{"formula": "the reaction Ru(chd)* → Ru* + chd* on Ru(10-15)", "case": "chd: 1,3-cyclohexadiene", "xc": "rev-vdW-DF2", "dTS(Ru-C), breaking bond [Å]": 3.47, "transition-state imaginary-mode wavenumber with immobile slab atoms, sign dropped [cm^-1]": 102, "net Bader charge on the adsorbate in the activated complex [e]": -0.36, "ZPE correction to the forward barrier [eV]": 0.01}